| crystal | space group | case | method | remark | result |
|---|---|---|---|---|---|
| α-cristobalite SiO₂(101) surface with 4.9 single silanol groups per nm² | - | band of the O-H stretch of hydrogen-bonded OH bonded to Si (the higher in wavenumber of 2 such; one mode per cell) at the reacting site before the step Ge-O-H* + HfCl4 → Ge-O-HfCl3* + HCl (earlier: GeCl4 binds at O-H and loses Cl as HCl, then H2O replaces the grafted group's Cl with OH, releasing HCl (three times)), supercell cross-section 1.6 nm² | GGA-PBEsol | not checked against measurements | infrared intensity per cell for polarization perpendicular to the surface 320 km/mol |
| zinc blende Si₀.₅Ge₀.₅ | No. 216 | Si-site vacancy neighboring Sn at the Ge position, an ordered alloy, charge 0, spin 1, about C3v symmetry, nucleus: Si with 4 Ge at 2.40 Å, 5.99 Å from the atom with the most spin, mean of 6 alike | DD-PBE0 on HSE06 geometries | the ground state is unsure; probably depends on the cell's size; the isotropic part lacks core polarization | isotropic ²⁹Si hyperfine parameter A_iso -1.13 MHz; ²⁹Si anisotropic hyperfine parameter b (with A∥ = a + 2b) -0.86 MHz |
| the reaction ScCp2Cl* → ScCp2* + Cl* on Al/Sc-terminated Al3Sc(111) precovered with 10.3 H per nm² | - | 2.03 nm² cell | harmonic transition-state theory on r²SCAN+rVV10//rev-vdW-DF2 | the same calculation in rev-vdW-DF2 missed its lab check on clean surfaces' barriers; may be too fast, as any rise to the separated fragments isn't counted | log10(kf/s⁻¹) at 200 °C 5.1; log10(kf/s⁻¹) at 300 °C 6.4; log10(kf/s⁻¹) at 400 °C 7.3 |
| gallium zinc oxide (amorphous, 1 Ga per 2 Zn) | - | O atom (neighbours Ga at 1.89 Å (which has 4 O), Zn at 1.99 Å (4 O), Zn at 2.00 Å (4 O), Zn at 2.05 Å (4 O); 3.89 Å from the defect) at an O vacancy holding one H (charge +1; as H on metal; the missing O was bonded to 1 Ga and 3 Zn; nearest metals Ga at 1.8 Å, Zn at 2.3 Å, Zn at 2.4 Å, Zn at 2.5 Å and Zn at 3.6 Å) | HSE06 on r²SCAN geometries | such values missed their lab check; a learned potential made the glass | oxygen-17 quadrupolar coupling C_Q -2.20 MHz; asymmetry ηQ of the quadrupole coupling tensor 0.06 |
| indium zinc oxide (amorphous, 5 In per 1 Zn) | - | O atom (bonded to 1 In and 3 Zn at 1.96 to 2.03 Å), undefected host, quenched structure no. 6 | LAK on r²SCAN geometries | such values missed their lab check; a learned potential made the glass | oxygen-17 quadrupolar coupling C_Q 2.69 MHz |
| InAs (F-43m) with N on 6.25% of the As sites (1.1×10²¹ cm⁻³) | - | periodic array of neutral dopants, at the undoped r2SCAN+rVV10 lattice, no spin-orbit coupling | r²SCAN | not checked against measurements; the doped cell's gap is inverted; the doped cell is a semimetal | electron–dopant coupling strength (RMS matrix element × cell volume, Δk = 1.03 Å⁻¹, 1.19 eV from the CB edge) 120 eV Å³ |
| cleavage of Si-C in Si(OH)₃-C₂H₅(aq) under acid hydrolysis by H₃O⁺, cluster model of an as-deposited or plasma-exposed low-k dielectric film | - | microsolvated by 3 extra waters, 1 mol/L etchant, direct reaction without forming an adduct, not the most favorable path found | DLPNO-CCSD(T)/CBS//B3LYP-D4 plus ωB97M-V/SMD solvation | this method missed its lab check; probably too high, as the hydronium must stay beside the bond | Gibbs free energy barrier at 25 °C (largest rise from the reactants or any preceding minimum) 190.6 kJ/mol |
| orthorhombic ZrSi₂ | No. 63 | La at the Si position, lowest of the nonequivalent sites, elemental-reference or zero-vacancy-energy bounds for the rich limits, equilibrium with other compounds disregarded | PBEsol on r²SCAN geometries | not checked against measurements | La impurity formation energy in the Zr-rich limit, referenced to bulk La 2.45 eV; La impurity formation energy in the Si-rich limit, referenced to bulk La 3.58 eV |
| an adlayer of chd on Rh(100) | - | 1.82 nm² cell, chd: 1,3-cyclohexadiene | rev-vdW-DF2 | at best metastable in rev-vdW-DF2 | eΦ at an adsorbate coverage of 1.1 per nm² 4.31 eV; average Bader charge per adsorbate at a coverage of 1.1 nm⁻² -0.13 e |
| ScF₃(100) (5-fold-coordinated site) | - | ligand transfer F* + AlCl(CH3)2 → Cl* + AlF(CH3)2, which hands Cl to a top Sc atom (originally bonded to 5 F; already with 1 Cl in place of as many F), 1.62 nm^2 surface supercell | r²SCAN+rVV10 | not checked against measurements | binding energy of the reactant on the surface before reaction (negative if bound) -2.24 eV |
| indium zinc oxide (amorphous, 1 In per 5 Zn) | - | O atom (bonded to 2 In and 1 Zn; to 2 In and 2 Zn without the defect; 3.16 Å from the defect) at interstitial H (charge -1; as H on metal; nearest metals Zn at 1.7 Å, In at 1.9 Å, In at 2.8 Å, Zn at 2.8 Å and Zn at 2.9 Å) | r²SCAN | such values missed their lab check; a learned potential made the glass; usually not the lowest form at this charge | oxygen-17 quadrupolar coupling C_Q 2.27 MHz; asymmetry ηQ of the quadrupole coupling tensor 0.81 |
| amorphous In-Zn oxide (In:Zn = 1:2) | - | O atom (bonded to 3 Zn; 2.81 Å from the defect) at an O vacancy with two H 4.1 and 4.2 Å away (charge 0; as two H on metals; the missing O was bonded to 4 In; the metals nearest to the vacant site are In at 2.3 Å, In at 2.6 Å, In at 2.6 Å, In at 2.8 Å and Zn at 3.0 Å) | HSE06 on r²SCAN geometries | such values missed their lab check; a learned potential made the glass | oxygen-17 quadrupolar coupling C_Q 3.72 MHz |